At the HSE06 level, cubic PtPd₆Cu [Fm3̄m] shows a bulk modulus K of 183 GPa.
At the PET-MAD-S 1.6 (machine-learned potential) level, tetragonal Rb₂ZnCl₄ (rubidium tetrachlorozincate) [I4/mmm] shows a bulk modulus K of 23 GPa.
According to PET-MAD-S 1.6 (machine-learned potential), CaPb3F8 [Pm-3m] has a bulk modulus K of 75 GPa.
According to PBEsol, tetragonal BeZnSn₂As₄ [I4̄2m] has a bulk modulus K of 65 GPa.
According to PBEsol, monoclinic LaY₂Cu₃O₆ [C2/m] has a bulk modulus K of 122 GPa.
At the PET-OMat-S (machine-learned potential) level, tetragonal NbNi₂Al₃ [P4/mmm] shows a bulk modulus K of 155 GPa.
At the PET-MAD-S 1.6 (machine-learned potential) level, K2NaLiTe2 [P-4m2] shows a bulk modulus K of 20 GPa.
At the PBEsol level, cubic Mg₃NF₃ [Pm3̄m] shows a bulk modulus K of 115 GPa.